Simulation summary

| Crystal | Symmetry | System | Theory | Remark | Result |
|---|---|---|---|---|---|
| copper–palladium neutral-atom pair in isolation | - | lowest-energy state found, with respect to the isolated atoms | scalar-relativistic ωB97M-V | not checked against measurements | interaction energy (1.3 Å apart) 33.63 eV; interaction energy (1.4 Å apart) 20.68 eV; interaction energy (1.5 Å apart) 12.42 eV; interaction energy (1.6 Å apart) 7.163 eV; interaction energy (1.8 Å apart) 1.739 eV; interaction energy (2 Å apart) -0.354 eV |
| a-TiO₂ (4.1 OH/nm²) | - | reaction [C5H13O2Si]* + Ru(tmm)(CO)3 → [C5H13O2Si]Ru(tmm)(CO)2* + CO (Ru(tmm)(CO)3 = tricarbonyl(trimethylenemethane)ruthenium) at a full inhibitor layer of trimethoxy(propyl)silane (bound by Si(nPr)(OMe)3 + H* → SiC5H13O2* + CH4O; 2.0 per nm²), at a gas pressure of 10 Pa, in a 1.46 nm² simulation cell | transition-state theory on r2SCAN+rVV10 | not checked against measurements; one patch of a glass that a learned potential made; with estimated vibrations | Arrhenius activation energy of desorption of the gaseous product (250 °C) 0.19 eV; log10 of the prefactor of desorption of the gaseous product in s⁻¹ (250 °C) 14.3; log10 of the rate constant of desorption of the gaseous product in s⁻¹ (250 °C) 12.5 |
| Ti₂AlC | P6₃/mmc, hexagonal | - | RPBE on r2SCAN geometries | - | formation energy (against diamond) -0.74 eV per atom |
| amorphous Ga2O3 | - | O atom (bonded to 3 Ga at 1.85 to 1.92 Å) (the lower in coupling of 2 such), defect-free, quenched sample 2 | DFT-r2SCAN | such values missed their lab check; a learned potential made the glass | quadrupole coupling C_Q of ¹⁷O 5.62 MHz; field-gradient asymmetry η 0.39 |
| the reaction SiFI2* → SiFI* + I* on Si-terminated TaSi2(10-12) | - | - | optB88-vdW//rev-vdW-DF2 | the same calculation in rev-vdW-DF2 missed its lab check | activation barrier from the adsorbed reactant 0.11 eV |
| RuAl thermal ALD with alternating RuO₄ and Al(CH₃)₃ pulses, RuO₄ first, on Al-terminated RuAl(100) | - | doses: 10 Pa for 2 s then 100 Pa for 10 s, with 5 s purges | a mean-field microkinetic model on optB88-vdW//rev-vdW-DF2 (worse than guessing on published processes) | this model missed its lab check; saturation is unsure, as dense layers rebuild the surface; no growth of RuAl, with solid Al2O3 favoured; that may be false, as this functional puts deposition too far uphill; the co-reactant alone keeps depositing its own metal | net Al growth per cycle (400 °C) 0.00 atoms/nm²; net Ru growth per cycle (400 °C) 0.00 atoms/nm² |
| amorphous oxide with a metal composition of In:Ga:Zn = 1:1:4 | - | O atom (bonded to 1 In and 3 Zn; 3.00 Å from the defect) at interstitial H (charge -1; as H on metal; nearest metals Zn at 1.7 Å, In at 1.8 Å, Zn at 2.6 Å, Ga at 3.2 Å and Zn at 3.2 Å) | DFT-r2SCAN | such values missed their lab check; a learned potential made the glass; usually not the lowest form at this charge | quadrupole coupling C_Q of ¹⁷O 1.13 MHz; field-gradient asymmetry η 0.62 |
| HfZrO4 | Pc | Ga on Hf's site, net spin 1 μB at charge -2 and 0 μB at charge -3 | DD-r2SCAN | one charge is never the lowest (negative U); the same atoms are lower as another defect; a lower electronic state was found; such values missed their lab check | relaxation energy (charge -2, from the geometry of charge -3) 1.72 eV; Huang Rhys factor (charge -2, from the geometry of charge -3) 64; effective phonon energy (charge -2, along the -2/-3 configuration coordinate) 24 meV; relaxation energy (charge -3, from the geometry of charge -2) 1.05 eV; Huang Rhys factor (charge -3, from the geometry of charge -2) 40; effective phonon energy (charge -3, along the -2/-3 configuration coordinate) 21 meV |
| gas-phase DEA channel AsH(NH₂) + e⁻ → AsH⁻ + NH₂ | - | - | PBE0-D3(BJ)//ωB97X-D3(BJ) | not checked against measurements | thermochemical threshold energy at 0 K 1.71 eV |
| one Pt atom on defect-free freestanding single-layer 1H-MoS₂ | - | adsorbed state, relaxed | r2SCAN+rVV10 | this method missed its lab check | distance from the sheet's mid-plane 2.70 Å |
| adsorbate-free AlAs(110) | - | reaction Si (adatom) + Al (top layer) → Si (top layer) + Al (adatom) (an adatom's exchange into the top layer), 1.36 nm² simulation cell | r2SCAN+rVV10 | a structure isn't fully relaxed | zero-point correction to the activation barrier -0.02 eV |
| a free-standing (111) film of 2 cation layers cut from non-polar orthorhombic (Pbcn) ZrO2 | - | indexed on a 5.0 × 5.6 × 5.2 Å cell, bare | r2SCAN+rVV10 | not checked against measurements; the Pbcn crystal isn't quite a minimum; it may have no barrier to the lower form; only metastable | mean cation Bader charge in cation layer 1 (counted from the surface, mean of both faces) 2.63 e |
| gaseous WCp | - | name: (cyclopentadienyl)tungsten | ωB97M-V//ωB97X-D3(BJ) | a ground state's spin is unsure; a structure keeps a stray imaginary mode | change in the anion's energy on relaxing from the neutral's geometry -0.01 eV |
| a 3-atom Ti cluster on bare WC(0001), ending in W | - | lowest flat-lying form | r2SCAN+rVV10 | - | shortest Ti-Ti distance within the cluster 2.98 Å; shortest distance to a surface W atom 2.68 Å; net Bader charge on the cluster 1.97 e; net Hirshfeld spin moment on the cluster 1.5 μB; adhesion energy against the free cluster frozen in this shape (positive if bound) 11.36 eV |
| the reaction Al(Me-amd)(C2H5)* → Al(Me-amd)* + C2H5* on Al/Ni-terminated NiAl(110) | - | Me-amd: N,N'-dimethylacetamidinate | harmonic transition-state theory on rev-vdW-DF2 | this method missed its lab check on barriers | log10 of the forward rate constant in s⁻¹ (200 °C) 4.4; log10 of the forward rate constant in s⁻¹ (300 °C) 6.0; log10 of the forward rate constant in s⁻¹ (400 °C) 7.1; log10 of the backward rate constant in s⁻¹ (300 °C, per site at unit coverages) 9.8 |
| the aqueous cleavage of the Si-H bond of SiH2(GeH3)-H (a cluster model of SiGe) by OH⁻ | - | 3 further explicit waters, etchant at 1 mol/L, associative path | ωB97M-V/SMD//B3LYP-D4 | this method missed its lab check | Gibbs energy of the reactant complex relative to the separated reactants (25 °C) 29.3 kJ/mol; Gibbs energy of the first transition state relative to the separated reactants (Si-O forms, 25 °C) 52.7 kJ/mol; Gibbs energy of the first intermediate relative to the separated reactants (adduct, 25 °C) 22.0 kJ/mol; Gibbs energy of the second transition state relative to the separated reactants (Si-H breaks, 25 °C) 67.8 kJ/mol; Gibbs energy of the second intermediate relative to the separated reactants (with the bond broken and a new group on the center, 25 °C) 54.0 kJ/mol; Gibbs energy of the product complex relative to the separated reactants (25 °C) -61.3 kJ/mol |